DFT results

| compound | case | method | remark | ΔS_sub(298 K, 1 bar) [J/(mol K)] |
|---|---|---|---|---|
| solid IrF6 | molecular crystal, space group Pnma, 4 formula units per primitive cell | rev-vdW-DF2 | this method missed its lab check on differences between like compounds; probably too high, as the crystal has no thermal expansion or disorder | 149 |
| sublimation Ti2(C6H15NSi)2(NMe2)4(s) → Ti2(C6H15NSi)2(NMe2)4(g) (C6H15NSi has SMILES CC(C)(C)[Si](C)(C)[N-2]) | molecular crystal, space group P21/c, Z = 2 in the primitive cell | rev-vdW-DF2 | this method missed its lab check on differences between like compounds; probably too high, as the crystal has no thermal expansion or disorder | 272 |